Computed values

compound, system, method, remark, decadic logarithm of the molecular desorption rate constant in s⁻¹ at 150 °C, decadic logarithm of the molecular desorption rate constant in s⁻¹ at 250 °C, decadic logarithm of the molecular desorption rate constant in s⁻¹ at 350 °C
Cl-terminated monoclinic HfO2(-111) (2.3 terminal and 6.9 bridging Cl nm⁻²), "tricarbonyl(trimethylenemethane)ruthenium adsorbed, 1.31 nm² supercell", transition-state theory on optB88-vdW//r2SCAN+rVV10, not checked against measurements; includes the strain of a crowded layer, 10.8, 12.0, 12.8